Pb2ZrGeN4 (Cm) was studied in DFT (LDA), where its calculated bandgap energy equals 1.67 eV. Within DFT (LDA), Ga3Al5As8 (P3m1) is found to have a calculated Eg^dir of 0.877 eV. Within DFT (PBE), Mn3SSe2 (C2/m) (remark: doubtful) is found to have a CBM effective mass of 1.06 m₀. Within DFT (LDA), Sn2GeTe3 (P-3m1) (-1.2% uniaxial strain along [1-100]) is found to have an a of 4.239 Å, a lattice parameter c of 10.79 Å, a density of 6.796 g/cm^3, a mean nearest-neighbor separation of 3.016 Å, a shortest Te–neighbor distance in the first coordination shell of 2.941 Å and a longest Te–neighbour distance in the first coordination sphere of 3.102 Å. Within SevenNet-l3i5 (machine-learned potential), SnHfO4 (P-421m) is found to have a compression modulus of 193 GPa. In2TeS (Fmmm) was studied in DFT (PBEsol), where its longest Te–neighbour distance in the first coordination sphere equals 2.806 Å. In the lab, unstrained SnO2 (tetragonal) shows a band gap of 3.6 eV (bulk value). anatase-type stannic oxide (+1% [001] uniaxial strain) was studied in LDA (VWN), where its calculated bandgap energy equals 1.63 eV. Within SCAN, Ba2SnPbO6 (P4/mmm) (remark: doubtful) is found to have an electronic density of states near the Fermi level (within about 0.2 eV) of 0.024 states/eV per atom. Measurements on BaSe (Fm-3m) find a smallest direct gap of 3.66 eV (NaCl structure, 2 K, at X). Within DFT (PBE), rock-salt barium monoselenide (Fm-3m) is found to have a calculated Eg^dir of 2.230 eV. Within DFT (r2SCAN), ZrTa3Si2 (Pmc21) (+3% biaxial strain in the (001) plane, other dimensions held) is found to have an electronic density of states near the Fermi level (within about 0.4 eV) of 0.566 states/eV per atom. Within PET-OMAD-S (machine-learned potential), CdZnSn2O6 (R3) is found to have a cell volume per atom of 12.2 Å³ per atom. CrZn3Tl2Se4 (P-4m2) was studied in DFT (r2SCAN), where its electronic density of states near the Fermi level (within about 0.2 eV) equals 0.316 states/eV per atom, its spin polarisation near the Fermi level equals -33.19 % and its largest local spin magnetic moment μ_spin equals 4.048 μ_B. Nb3W2Mo (P3m1) (+0.8% [11-20] uniaxial strain) was studied in LAK, where its electronic density of states near the Fermi level (within about 0.2 eV) equals 0.709 states/eV per atom. Within PET-OMAD-S+D3(BJ) (machine-learned potential), TlGaSeTe (R3m) is found to have an arithmetic mean of the Voigt and Reuss shear moduli of 19.81 GPa, a VRH Young's modulus of 50.36 GPa, a C11 of 67.57 GPa, a C12 of 25.42 GPa, a C13 of 20.29 GPa and a C33 of 63.67 GPa. CrMn2Fe3Ge2 (R3m) was studied in DFT (PBE), where its formation energy from the elements equals -0.09 eV per atom. Within PET-MAD-S 1.6 (machine-learned potential), W3Re (P2/m) (remark: without LO-TO splitting) is found to have a highest phonon wavenumber at q = 0 (without LO–TO splitting) of 194 1/cm.